Relaxed structures from a DFT study of a recoiling Al atom in AlAs (F-43m); bonded to 4 As, 144-atom cell at 0 K, 3° from pointing at a bonded neighbour, on a line that passes 0.1 Å from the As atom 2.5 Å ahead

They can include metastable forms, forms that only their symmetry keeps from distorting, and reference structures, such as a clean host or a free molecule. Many lattices were held, and may come from another functional. Learned potentials proposed many of the starting structures, and made any amorphous part.

A supercell after a recoil (72 Al and 72 As atoms), relaxed in r2SCAN:
144
Lattice="11.3525 -8.5144 -8.5144 11.3525 -8.5144 8.5144 -11.3525 -8.5144 8.5144" pbc="T T T"
As 9.993 -9.838 -7.082
Al 8.537 -8.434 -5.677
Al 11.513 -11.012 -5.548
As 10.048 -12.574 -4.232
As 7.13 -9.87 -4.248
As 15.521 -12.565 -4.062
As 13.024 -9.962 -4.05
Al 5.746 -14.148 -2.853
Al 17.012 -14.086 -2.92
Al 5.729 -8.442 -2.806
Al 8.465 -11.231 -2.713
Al 11.447 -14.052 -2.557
As 12.972 -12.545 -1.511
As 4.346 -15.589 -1.421
As 15.639 -15.504 -1.405
As 4.303 -9.858 -1.369
As 10.006 -9.888 -1.404
As 7.155 -7.05 -1.378
As 4.295 -4.235 -1.369
As 7.081 -12.686 -1.328
As 10.107 -15.613 -1.205
Al 11.41 -11.427 -0.051
Al 5.717 -17.012 0.043
Al 17.047 -16.955 -0.008
Al 0.062 -16.929 0.034
Al 2.93 -14.156 0.016
Al 14.152 -14.055 -0.039
Al 0.049 -11.331 0.022
Al 2.885 -8.457 0.043
Al 8.581 -8.484 0.024
Al 2.955 -2.706 -0.006
Al 8.538 -14.158 0.053
Al 5.715 -11.263 0.097
Al 5.748 -5.634 0.053
Al 11.498 -17.006 0.186
As 15.678 -12.612 1.276
As 15.651 -18.379 1.435
As 1.525 -15.561 1.449
As 18.466 -15.542 1.41
As -1.37 -12.75 1.427
As 12.793 -9.961 1.386
As 1.483 -9.914 1.443
As 4.312 -18.41 1.506
As 9.969 -18.422 1.499
As 7.125 -15.595 1.468
As 12.894 -15.527 1.509
As 4.332 -12.768 1.492
As 9.955 -12.731 1.456
As 7.153 -9.86 1.485
As 4.306 -7.052 1.458
As -1.375 -7.04 1.501
As 1.454 -4.197 1.49
Al 0.061 -14.17 2.841
Al 17.044 -14.071 2.764
Al -2.809 -11.377 2.846
Al 14.21 -11.387 2.805
Al 5.666 -19.922 2.947
Al 11.415 -19.837 2.88
Al 17.04 -19.803 2.867
Al 8.5 -17.023 2.919
Al 14.269 -16.965 2.897
Al 11.359 -14.172 2.862
Al 2.895 -11.346 2.875
Al 8.558 -11.315 2.878
Al 0.063 -8.591 2.913
Al 5.744 -8.447 2.889
Al -2.98 -5.629 2.89
Al 3.09 -5.55 2.95
Al 2.848 -17.015 2.96
Al 5.715 -14.232 2.951
Al 0.01 -5.561 2.952
As 10.009 -21.258 4.289
As 15.61 -21.171 4.318
As 7.076 -18.441 4.35
As 12.801 -18.366 4.287
As -1.395 -15.556 4.252
As 9.936 -15.575 4.292
As 15.691 -15.517 4.268
As -4.228 -12.755 4.275
As 1.505 -12.784 4.283
As 12.789 -12.76 4.267
As 7.123 -12.727 4.298
As -1.347 -10.011 4.294
As 4.292 -9.882 4.278
As 9.997 -9.886 4.273
As 1.45 -7.019 4.309
As 7.152 -7.036 4.296
As 4.368 -15.716 4.426
As -3.34 -6.64 5.101
Al 0.049 -17.06 5.553
Al 11.431 -22.662 5.702
Al 8.556 -19.851 5.684
Al 14.211 -19.758 5.715
Al 11.369 -16.975 5.696
Al -2.788 -14.159 5.697
Al 2.935 -14.202 5.7
Al 8.522 -14.164 5.705
Al 14.234 -14.142 5.687
Al 0.099 -11.394 5.716
Al -5.628 -11.345 5.7
Al 5.715 -11.304 5.718
Al 11.407 -11.31 5.682
Al 8.581 -8.446 5.684
Al 2.946 -8.523 5.801
Al -2.567 -8.683 5.931
Al 5.623 -17.277 6.027
As 1.386 -15.589 7.004
As 9.981 -24.049 7.116
As 7.085 -21.226 7.064
As 12.846 -21.239 7.128
As 9.986 -18.413 7.13
As 12.817 -15.571 7.117
As -1.362 -12.756 7.134
As 4.314 -12.742 7.133
As 9.944 -12.703 7.103
As 1.452 -9.909 7.149
As 12.803 -9.882 7.125
As 7.139 -9.844 7.089
As 7.118 -15.591 7.15
As -4.219 -9.967 7.17
Al 5.624 -19.576 8.21
Al 2.711 -16.988 8.448
Al 11.394 -14.114 8.447
Al 8.515 -22.626 8.504
Al 8.501 -17.039 8.51
Al 0.066 -14.176 8.546
Al 8.566 -11.225 8.515
Al 5.73 -14.153 8.572
Al -2.776 -11.355 8.586
Al 2.902 -11.325 8.553
As 4.168 -15.648 9.783
As 7.14 -18.51 9.877
As 7.156 -12.626 9.914
As -1.356 -15.58 9.961
As -4.202 -12.74 9.999
As 1.48 -12.745 9.964
Al 5.481 -17.281 11.136
Al 0.077 -17.001 11.351
Al -2.776 -14.162 11.387
Al 2.92 -14.164 11.379
As 6.22 -15.236 11.949
As 4.23 -18.523 12.8
As 1.488 -15.584 12.787
Al 2.907 -16.996 14.202
